Q: What does r²SCAN+U give for MoSr2O4 (0 1 0) (#61) (terminated by O over Sr)?
A: The local moment on the molybdenum atoms nearest the surface is 1.02 Bohr magnetons.